First-principles data

When an H atom (neighbours Ga at 1.53 Å (which has 3 O), In at 2.32 Å (5 O); nearest O at 2.09 and 2.52 Å) at interstitial H (charge -1; as H on metal; nearest metals Ga at 1.5 Å, In at 2.3 Å, Zn at 2.5 Å, Zn at 2.5 Å and Zn at 3.1 Å) in non-crystalline In–Ga–Zn oxide with [In]:[Ga]:[Zn] = 1:1:4 is calculated with LAK on r2SCAN geometries (remark: such values missed their lab check, which had only other elements; a learned potential made the glass; usually not the lowest form at this charge; includes a lasting rearrangement of the glass), the quadrupole coupling C_Q of ²H is 0.085 MHz and the field-gradient asymmetry η is 0.15.

We ran HSE06 on r2SCAN geometries on an H atom (neighbours Zn at 1.69 Å (which has 2 O), Zn at 1.71 Å (3 O); nearest O at 2.82 and 3.01 Å) at an O vacancy holding two H (charge 0; as two H on metals; the missing O was bonded to 1 Ga and 2 Zn; nearest metals Zn at 1.7 Å, Ga at 2.2 Å, Zn at 2.6 Å, Zn at 3.3 Å and Ga at 3.7 Å) in low-density non-crystalline InGaZnO4 (mass density 5.53 g/cm³) (remark: such values missed their lab check, which had only other elements; a learned potential made the glass; includes a lasting rearrangement of the glass) and found that its quadrupole coupling C_Q of ²H is 0.056 MHz and its field-gradient asymmetry η is 0.48.

We ran HSE06 on r2SCAN geometries on an H atom (neighbours Zn at 1.72 Å (which has 3 O), In at 1.83 Å (4 O); nearest O at 2.61 and 2.64 Å; H at 2.01 Å) at an O vacancy holding two H (charge 0; as two H on metals; the missing O was bonded to 1 In, 1 Ga and 1 Zn; nearest metals Ga at 2.2 Å, Zn at 2.2 Å, In at 2.3 Å, Zn at 3.3 Å and Zn at 3.5 Å) in non-crystalline In–Ga–Zn oxide with [In]:[Ga]:[Zn] = 1:3:6 (remark: such values missed their lab check, which had only other elements; a learned potential made the glass) and found that its quadrupole coupling C_Q of ²H is 0.046 MHz and its field-gradient asymmetry η is 0.85.

We ran r2SCAN on an H atom (neighbours Ga at 1.56 Å (which has 3 O), Ga at 2.12 Å (4 O); nearest O at 2.34 and 2.35 Å) at interstitial H (charge -1; as H on metal; nearest metals Ga at 1.6 Å, Ga at 2.1 Å, Ga at 3.1 Å, In at 3.2 Å and In at 3.2 Å) in amorphous In-Ga-Zn oxide (In:Ga:Zn = 3:1:1) (remark: such values missed their lab check, which had only other elements; a learned potential made the glass; usually not the lowest form at this charge) and found that its quadrupole coupling C_Q of ²H is 0.083 MHz and its field-gradient asymmetry η is 0.11.

We ran r2SCAN on an H atom (neighbours In at 1.89 Å (which has 5 O), In at 1.94 Å (4 O); nearest O at 2.62 and 2.94 Å) at an O vacancy holding two H (charge 0; as two H on metals; the missing O was bonded to 2 In and 2 Zn; nearest metals In at 2.2 Å, In at 2.2 Å, Zn at 2.6 Å, Zn at 3.1 Å and In at 3.7 Å) in non-crystalline In–Ga–Zn oxide with [In]:[Ga]:[Zn] = 2:1:2 (remark: such values missed their lab check, which had only other elements; a learned potential made the glass) and found that its quadrupole coupling C_Q of ²H is 0.064 MHz and its field-gradient asymmetry η is 0.09.

When an H atom (of a hydroxyl; nearest O at 0.975 and 2.05 Å; its O has Ga at 1.92 Å (which has 5 O), Zn at 2.03 Å (5 O), In at 2.35 Å (4 O)) at interstitial H (charge -1; as a hydroxyl; nearest metals Ga at 2.4 Å, Zn at 2.6 Å, Ga at 2.6 Å, Ga at 2.6 Å and In at 2.9 Å) in non-crystalline In–Ga–Zn oxide with [In]:[Ga]:[Zn] = 2:1:1 is calculated with r2SCAN (remark: such values missed their lab check, which had only other elements; a learned potential made the glass; the structure isn't a minimum in HSE06; metals trap two of the electrons, and in HSE06 such forms are almost never as stable as charge +1; includes a lasting rearrangement of the glass), the quadrupole coupling C_Q of ²H is 0.265 MHz and the field-gradient asymmetry η is 0.05.

When an H atom (neighbours In at 1.88 Å (which has 4 O), In at 2.17 Å (5 O); nearest O at 2.81 and 2.81 Å) at an O vacancy holding one H (charge +1; as H on metal; the missing O was bonded to 4 In; nearest metals In at 2.2 Å, In at 2.2 Å, In at 2.4 Å, In at 2.6 Å and In at 3.6 Å) in a-In2O3 is calculated with LAK on r2SCAN geometries (remark: such values missed their lab check, which had only other elements; a learned potential made the glass; includes a lasting rearrangement of the glass), the quadrupole coupling C_Q of ²H is 0.044 MHz and the field-gradient asymmetry η is 0.37.

We ran LAK on r2SCAN geometries on an H atom (neighbours Zn at 1.88 Å (which has 4 O), In at 1.90 Å (4 O), Zn at 1.93 Å (4 O); nearest O at 2.83 and 2.84 Å) at an O vacancy holding one H (charge +1; as H on metal; the missing O was bonded to 1 In and 3 Zn; nearest metals Zn at 1.9 Å, In at 1.9 Å, Zn at 2.1 Å, Zn at 2.6 Å and Zn at 3.3 Å) in a-In-Zn-O (cation ratio In:Zn = 1:1) (remark: such values missed their lab check, which had only other elements; a learned potential made the glass) and found that its quadrupole coupling C_Q of ²H is -0.036 MHz and its field-gradient asymmetry η is 0.84.

We ran r2SCAN on an H atom (of a hydroxyl; nearest O at 1.011 and 1.61 Å; its O has Zn at 2.04 Å (which has 5 O), Zn at 2.09 Å (4 O), In at 2.22 Å (6 O)) at an O vacancy holding two H (charge +2; as one H on metal and a hydroxyl; the missing O was bonded to 2 In and 1 Ga; nearest metals Ga at 1.7 Å, In at 2.1 Å, Zn at 3.2 Å, In at 3.3 Å and Zn at 3.4 Å) in non-crystalline In–Ga–Zn oxide with [In]:[Ga]:[Zn] = 5:1:6 (remark: such values missed their lab check, which had only other elements; a learned potential made the glass) and found that its quadrupole coupling C_Q of ²H is 0.170 MHz and its field-gradient asymmetry η is 0.07.

We ran LAK on r2SCAN geometries on an H atom (of a hydroxyl; nearest O at 0.986 and 2.01 Å; its O has Zn at 1.97 Å (which has 4 O), Zn at 2.05 Å (4 O), In at 2.31 Å (5 O)) at interstitial H (charge -1; as a hydroxyl; nearest metals Zn at 2.4 Å, Zn at 2.4 Å, Zn at 2.5 Å, Ga at 2.8 Å and In at 3.0 Å) in non-crystalline In–Ga–Zn oxide with [In]:[Ga]:[Zn] = 1:1:2 (remark: such values missed their lab check, which had only other elements; a learned potential made the glass; it may ionize in a larger cell; metals trap two of the electrons, and in HSE06 such forms are almost never as stable as charge +1) and found that its quadrupole coupling C_Q of ²H is 0.237 MHz and its field-gradient asymmetry η is 0.03.

When an H atom (of a hydroxyl; nearest O at 0.999 and 1.62 Å; its O has In at 2.20 Å (which has 6 O), In at 2.20 Å (4 O), In at 2.25 Å (6 O)) at an O vacancy holding two H (charge +2; as one H on metal and a hydroxyl; the missing O was bonded to 2 In, 1 Ga and 1 Zn; nearest metals In at 2.0 Å, In at 2.2 Å, Ga at 2.2 Å, Zn at 2.9 Å and Ga at 3.4 Å) in amorphous In-Ga-Zn oxide (In:Ga:Zn = 3:1:2) is calculated with LAK on r2SCAN geometries (remark: such values missed their lab check, which had only other elements; a learned potential made the glass), the quadrupole coupling C_Q of ²H is 0.190 MHz and the field-gradient asymmetry η is 0.06.

We ran r2SCAN on an H atom (of a hydroxyl; nearest O at 0.978 and 2.14 Å; its O has Zn at 2.02 Å (which has 3 O), Zn at 2.06 Å (5 O), In at 2.29 Å (5 O)) at interstitial H (charge -1; as a hydroxyl; nearest metals Zn at 2.3 Å, Zn at 2.3 Å, Zn at 2.5 Å, In at 2.7 Å and In at 3.1 Å) in amorphous In-Ga-Zn oxide (In:Ga:Zn = 4:2:3) (remark: such values missed their lab check, which had only other elements; a learned potential made the glass; it may ionize in a larger cell; metals trap two of the electrons, and in HSE06 such forms are almost never as stable as charge +1) and found that its quadrupole coupling C_Q of ²H is 0.259 MHz and its field-gradient asymmetry η is 0.01.